{"formula": "Ge4Si3C3", "sg": "Cm", "case": "neutral Ge-site vacancy (next to 1 C), relative to the pure elements, supercell of 30 atoms", "xc": "r²SCAN", "remark": "doubtful: the cell's symmetry or starting geometry may have kept it from a lower structure", "formation energy [eV]": 0.5}
{"formula": "GaAl3B2P6", "sg": "C2", "case": "neutral Cu interstitial, 36-atom cell, from the pure elements", "xc": "PET-OMat-S (machine-learned potential)", "formation energy [eV]": 1.7}
{"formula": "Sr2Zr2Sb2OF2", "sg": "I4/mmm", "case": "neutral Sr-site vacancy, relative to the pure elements, supercell of 36 atoms", "xc": "r2SCAN+SOC", "remark": "doubtful: it includes the strain energy of another functional's geometry", "formation energy [eV]": 3.9}
{"formula": "Sc5CuS8", "sg": "F-43m", "case": "neutral He in an interstitial position, relative to the pure elements, supercell of 28 atoms", "xc": "HSE", "remark": "doubtful: it includes the strain energy of another functional's geometry", "formation energy [eV]": 0.5}
{"formula": "AgAsO3", "sg": "R-3", "case": "neutral Ag-on-As antisite defect, relative to the pure elements, supercell of 30 atoms", "xc": "LDA", "remark": "doubtful: it includes the strain energy of another functional's geometry", "formation energy [eV]": 5.2}
{"formula": "RbMnP", "sg": "P4/nmm", "case": "neutral Mn-site vacancy, relative to the pure elements, supercell of 24 atoms", "xc": "LDA", "remark": "doubtful: it includes the strain energy of another functional's geometry", "formation energy [eV]": 1.4}
{"formula": "VMo2TaS8", "sg": "P-6m2", "case": "neutral S-site vacancy (site 4 of 4), relative to the pure elements, supercell of 36 atoms", "xc": "HSE06+D3(BJ)", "remark": "doubtful: it includes the strain energy of another functional's geometry", "formation energy [eV]": 1.8}
{"formula": "Y4Au3Al", "sg": "Pmm2", "case": "neutral Al-site vacancy, relative to the pure elements, supercell of 32 atoms", "xc": "HSE", "remark": "doubtful: it includes the strain energy of another functional's geometry", "formation energy [eV]": 1.4}
{"formula": "In3Al3PSb5", "sg": "P3m1", "case": "neutral P-on-Sb antisite (site 2 of 5), 36-atom cell, from the pure elements", "xc": "r²SCAN", "formation energy [eV]": -0.3}
{"formula": "Ir3Ni", "sg": "P-6m2", "case": "neutral Ni-on-Ir antisite defect (next to 9 Ir and 3 Ni), 36-atom supercell, Ir-rich conditions", "xc": "r²SCAN", "formation energy [eV]": -0.3}
{"formula": "Pd5Ag2Bi", "sg": "C2/m", "case": "neutral Ag-on-Pd antisite defect (next to 4 Ag, 2 Bi and 6 Pd), relative to the pure elements, supercell of 32 atoms", "xc": "r²SCAN", "formation energy [eV]": 0.4}
{"formula": "Ru2Ni3CuAl6", "sg": "P4mm", "case": "neutral Cu-on-Ru antisite defect (site 2 of 2), relative to the pure elements, supercell of 48 atoms", "xc": "GGA-PBEsol", "remark": "doubtful", "formation energy [eV]": 0.4}
{"formula": "MgZnO2", "sg": "Pmc21", "case": "neutral Mg vacancy (site 1 of 2), 32-atom cell, from the pure elements", "xc": "r2SCAN+rVV10", "formation energy [eV]": 8.9}
{"formula": "ZrTaC2", "sg": "P3m1", "case": "neutral C-site vacancy (site 3 of 6), relative to the pure elements, supercell of 36 atoms", "xc": "PET-MAD-S 1.6 (machine-learned potential)", "formation energy [eV]": 1.0}
{"formula": "Ge3As2P", "sg": "C2/m", "case": "neutral O interstitial, 36-atom cell, from the pure elements", "xc": "rVV10", "formation energy [eV]": -2.1}
{"formula": "Ag2CuAl9", "sg": "P-3", "case": "neutral Cu-on-Ag antisite defect, relative to the pure elements, supercell of 36 atoms", "xc": "LDA", "remark": "doubtful: it includes the strain energy of another functional's geometry", "formation energy [eV]": -0.1}